Simulation summary

* Co4PtNi3 [Pmma], neutral Pt-on-Co antisite (site 1 of 2), 32-atom cell: N12 near-Fermi-level density of states (DOS, window half-width ≈ 0.4 eV) 1.252 states/eV per atom, spin polarization ratio near the Fermi energy -69.42 %, total magnetization of the cell 33.96 Bohr magnetons, highest spin moment of any atom 1.675 Bohr magnetons